DFT results

Crystal & Case & Functional & Remark & Result \\
\hline
substrate-free HfO2 film with a thickness of 8 cation layers, cut parallel to the (011) plane of the polar Pca21 crystal & c as the polar axis, uptake of 1 NH3 per surface in a 37 Å² cell & r2SCAN+rVV10 & not checked against measurements; it may have no barrier to the lower form; only metastable & percent change in the distance between cation planes 1 and 2 with respect to the bulk (counting from the positively polarized surface) -19.0 %; percent change in the distance between cation planes 2 and 3 with respect to the bulk (counting from the positively polarized surface) 10.9 %; percent change in the distance between cation planes 3 and 4 with respect to the bulk (counting from the positively polarized surface) -3.3 %; percent change in the distance between cation planes 4 and 5 with respect to the bulk (counting from the positively polarized surface) 5.1 %; percent change in the distance between cation planes 5 and 6 with respect to the bulk (counting from the positively polarized surface) -4.4 %; percent change in the distance between cation planes 6 and 7 with respect to the bulk (counting from the positively polarized surface) 7.2 % \\
a free-standing (111) film of 3 cation layers cut from polar orthorhombic (Pca21) ZrO2 & polar axis c, with 4 × (O replaced by 2 F) on each face per 46 Å² cell & r2SCAN+rVV10 & not checked against measurements; it may have no barrier to the lower form; only metastable & percent change in the distance between cation planes 1 and 2 with respect to the bulk (counting from the positively polarized surface) 7.9 %; percent change in the distance between cation planes 2 and 3 with respect to the bulk (counting from the positively polarized surface) 4.6 % \\
substrate-free Hf0.5Zr0.5O2 film with a thickness of 8 cation layers, cut parallel to the (011) plane of the polar Pca21 crystal & polarized along c, alternating planes of hafnium and zirconium, 3 oxygen per 37 Å² of each face exchanged one-to-one for NH & r2SCAN+rVV10 & not checked against measurements; it may have no barrier to the lower form; only metastable & percent change in the distance between cation planes 1 and 2 with respect to the bulk (counting from the positively polarized surface) -15.4 %; percent change in the distance between cation planes 2 and 3 with respect to the bulk (counting from the positively polarized surface) 4.8 %; percent change in the distance between cation planes 3 and 4 with respect to the bulk (counting from the positively polarized surface) 5.0 %; percent change in the distance between cation planes 4 and 5 with respect to the bulk (counting from the positively polarized surface) -1.2 %; percent change in the distance between cation planes 5 and 6 with respect to the bulk (counting from the positively polarized surface) -2.1 %; percent change in the distance between cation planes 6 and 7 with respect to the bulk (counting from the positively polarized surface) 5.6 % \\